First-principles data

According to GGA-PBEsol, ordered Mg₀.₈Zn₀.₂O (I4/mmm, no. 139) (under an applied pressure of 12 GPa) (remark: without LO-TO splitting) has an ω_max(Γ) of 672 cm-1.
At the r²SCAN level, scheelite LaNbO₄ (+1.5% axial strain in the [001] direction) shows a length of lattice vector a of 5.388 Å, a length of lattice vector c of 11.80 Å, a D_calc of 5.736 g cm⁻³, an average nearest-neighbour interatomic distance of 1.972 Å, a min. O–1NN distance of 1.866 Å and a maximum distance from O to its first-shell neighbors of 1.866 Å. Experiment gives unstrained LaNbO4 (monoclinic, C2/c) a density of 5.906 g/cm³ (powder, X-ray density, XRD unit cell).